corundum (Al2O3), vacancy–Cl defect pair (V_Al–Cl_O), charge -1, spin 1/2, about C1 symmetry, nucleus: Cl with 3 Al at 2.18 to 2.37 Å, part of the defect, 2.63 Å from the atom with the most spin | r2SCAN on HSE06 geometries (remark: the isotropic part lacks core polarization; in a test radical the isotropic part was over 25% off the all-electron value) | isotropic ³⁵Cl hyperfine coupling a 49.3 MHz | axial ³⁵Cl hyperfine coupling b (A∥ = a + 2b) 14.5 MHz
bare TiN(100), ordered monolayer of the phosphonic acid C8H19O3P (R-PO(OH)2 → RPO3* + H2, R = octyl) | BEEF-vdW on rev-vdW-DF2 geometries (remark: not checked against measurements; a small difference, which magnifies errors) | reaction energy per added molecule (on going from 3.20 to 3.74 per nm², negative if favourable) -0.2 eV | reaction energy per added molecule (on going from 3.74 to 4.48 per nm², negative if favourable) -1.8 eV